Calculated properties

r2SCAN run on cubic Rh3Bi in Pm-3m finished: electronic density of states N(EF) with SO coupling = 0.42 per eV per atom
r2SCAN run on tetragonal SrPdAuGa2 in P4/nmm finished: electronic density of states N(EF) with SO coupling = 0.38 per eV per atom